DFT results

4H-SiC (P63mc), Mg on Si's site next to vanadium (V, which isn't a vacancy) on Si's site
functional: HSE06
remark: at or just beyond a band edge in HSE06
E(3−/2−) - E_VBM: 3.22 eV
E_CBM - E(3−/2−): -0.08 eV

A-type La2O3, N dopant on an O site complexed with a Zr dopant on a La site
functional: r2SCAN
E(0/3+) - E_VBM: 1.28 eV
E(2−/0) - E_VBM: 4.17 eV

β-PbO, C dopant on an O site
functional: r²SCAN+rVV10 with HSE06 band edges
E(3+/4+) - E_VBM: 0.58 eV
E_CBM - E(3+/4+): 2.38 eV
E(2−/1−) - E_VBM: 2.02 eV
E_CBM - E(2−/1−): 0.93 eV

monoclinic HfO2 (P2_1/c), F dopant on an O site complexed with an Y dopant on a Hf site
functional: r2SCAN
acceptor ionization energy (1−/0): 4.79 eV

monoclinic Be2RbP3O10 (C2/c), missing O atom, at (0.2, 0.12, 0.6), Wyckoff 8f
functional: HSE06
remark: further charges may be stable
E(0/2+) - E_VBM: 2.34 eV
E_CBM - E(0/2+): 5.26 eV

defect chalcopyrite Ga2ZnSe4, Mg dopant on a Ga site, direct coordinates 0 0.5 0.25, Wyckoff symbol 2c
functional: r²SCAN with HSE06 band edges
remark: further charges may be stable
acceptor ionization energy (1−/0): 0.51 eV
E_CBM - E(1−/0): 2.00 eV

BeZnSi2P4 (I-4), Zn vacancy
functional: HSE06
E(1−/2+) - E_VBM: 0.42 eV
E_CBM - E(1−/2+): 1.55 eV
E(2−/1−) - E_VBM: 0.96 eV
E_CBM - E(2−/1−): 1.01 eV

ZrO2 (Pca21), interstitial P
functional: HSE06
E(3+/5+) - E_VBM: 2.65 eV
E_CBM - E(3+/5+): 2.85 eV
E(1+/3+) - E_VBM: 3.39 eV
E_CBM - E(1+/3+): 2.12 eV
E(1−/1+) - E_VBM: 3.93 eV
E_CBM - E(1−/1+): 1.57 eV

monoclinic ordered Ga0.75Al0.25N (Pm), Si dopant on a Ga site, 1b site (0.0, 0.5, 0.5)
functional: DD-RSH-CAM
E(0/1+) - E_VBM: 4.22 eV
donor ionization energy (0/1+): 0.04 eV

hexagonal CuCaSb (P6_3/mmc), Cu interstitial
functional: r²SCAN with HSE06 band edges
E(0/1+) - E_VBM: 0.28 eV
donor ionization energy (0/1+): 0.01 eV

LT-PtTiGe, missing Pt atom
functional: HSE06
remark: further charges may be stable
E(2−/0) - E_VBM: 0.92 eV
E_CBM - E(2−/0): 0.71 eV

β-Ga2O3 (C2/m), S on O's site
functional: PBE0
E(0/2+) - E_VBM: 1.94 eV

monoclinic HgAg2GeTe2S2 (C2), F dopant on a S site
functional: DD-RSH-CAM
E(0/1+) - E_VBM: 1.01 eV
donor ionization energy (0/1+): 0.00 eV

orthorhombic GaY3S6 (Cmc2_1), S on the Ga site
functional: HSE06
remark: further charges may be stable
E(2+/3+) - E_VBM: 0.13 eV
E_CBM - E(2+/3+): 2.97 eV
E(1+/2+) - E_VBM: 0.18 eV
E_CBM - E(1+/2+): 2.92 eV
E(1−/1+) - E_VBM: 0.96 eV
E_CBM - E(1−/1+): 2.14 eV

wurtzite AlAs, Mg dopant on an Al site
functional: DD-RSH-CAM
acceptor ionization energy (1−/0): 0.09 eV
E_CBM - E(1−/0): 2.44 eV

Ga2TeS2 (Cc), interstitial H
functional: DD-RSH-CAM
E(1−/1+) - E_VBM: 1.91 eV
E_CBM - E(1−/1+): 0.99 eV

orthorhombic Al4Mg2Si5O18 (Cccm), Mg on the Al site, 8k position, fractional coordinates 0.25, 0.25, 0.25
functional: HSE06
remark: further charges may be stable
acceptor ionization energy (1−/0): 0.93 eV
E_CBM - E(1−/0): 5.79 eV

ScOCl (Pmmn), interstitial Cl
functional: r²SCAN+rVV10 with HSE06 band edges
E(0/1+) - E_VBM: 1.79 eV
donor ionization energy (0/1+): 4.21 eV
acceptor ionization energy (1−/0): 2.12 eV
E_CBM - E(1−/0): 3.88 eV

InAs, Be dopant on an In site
functional: HSE06
acceptor ionization energy (1−/0): 0.02 eV
E_CBM - E(1−/0): 0.40 eV

orthorhombic ordered Bi2Se1.5S1.5 (Pmc2_1), missing S atom, 2b site (0.5, 0.45, 0.27)
functional: HSE06
remark: further charges may be stable
E(0/2+) - E_VBM: 1.39 eV
E_CBM - E(0/2+): 0.29 eV

AgCd2AlTe4 (I-42m), Sr on Ag's site
functional: r²SCAN+rVV10 with HSE06 band edges
E(0/1+) - E_VBM: 1.81 eV
donor ionization energy (0/1+): 0.02 eV

Mg2SnGeP4 (I-4), Sb on Sn's site
functional: DD-RSH-CAM
E(0/1+) - E_VBM: 1.85 eV
donor ionization energy (0/1+): 0.56 eV
acceptor ionization energy (1−/0): 2.10 eV
E_CBM - E(1−/0): 0.31 eV

MgCd3Te4 (I-42m), Cd on Te's site
functional: HSE06
remark: further charges may be stable
E(0/2+) - E_VBM: 1.24 eV
E_CBM - E(0/2+): 0.77 eV

orthorhombic TiY2O5, missing Y atom, direct coordinates 0.14 0.25 0.56, Wyckoff symbol 4c
functional: HSE06
E(3−/2−) - E_VBM: 1.76 eV
E_CBM - E(3−/2−): 3.43 eV